TiSiSb(100) surface (P4/nmm), film 10.8 angstroms in thickness by vdW-DF-cx → vacuum work function 4.12 eV
GaB4P5 (Imm2), Si substituting for B (site 1 of 2), 1 in 12 by DFT (LDA) (remark: doubtful: it includes the strain energy of another functional's geometry) → energy of substitution 1.40 eV
Co3Al2Si(110) surface (P4/mmm), film 7.9 angstroms in thickness by MACE-MPA-0 (machine-learned potential) → specific surface energy 1.72 J m⁻²
KRuS3 (R-3m) by DFT (r2SCAN) → average volume per atom 22.9 Å^3/atom
Mg2Rh (P-62m) by DFT-PBEsol → average volume per atom 16.6 Å^3/atom
Pb7Se5Te2 (C2/m), neutral tellurium vacancy (V(Te)), simulation box of 42 atoms by HISS → calculated maximum gap around the Fermi energy 0.547 eV, calculated energy separation between the highest filled and lowest empty states 0.206 eV
Ti3Nb (Amm2), (010) surface, 9.5 Å film by DFT-PBEsol → vacuum work function 3.43 eV
Sn3Se2S4 (P-1) by r²SCAN+D3(BJ) → cell parameter a 6.431 Å, cell parameter along the b axis 6.431 Å, unit cell dimension c 7.093 Å, calculated density 4.909 g/cc, ⟨dNN⟩ 2.594 Å, avg. interlayer spacing 6.066 Å